Simulation summary

Calculations on the reaction Ge2H6 → GeH2* + H* + GeH3* (in which further bonds part too) on bare Si0.5Ge0.5(100), with buckled dimers (p(2×2)) (1.22 nm² cell) with optB88-vdW//r2SCAN+rVV10 (remark: not checked against measurements; one random arrangement of the alloy; other bonds change too) yield a reaction energy to the adsorbed products, relative to the separated reactants of -1.89 eV.